First-principles data

Calculations on ScAl3N4 (space group Amm2) (at 8 GPa) with LAK yield a volume of 11.1 Å³/atom.
Calculations on Zr2Zn2GaSn (space group No. 187) with PBEsol yield a volume of 17.9 Å³/atom.
Calculations on ZrMoN (space group No. 157) with r2SCAN yield a volume of 13.8 Å³/atom.
Calculations on MgCd2Zn3O6 (space group P3m1) with PBEsol yield a volume of 13.1 Å³/atom.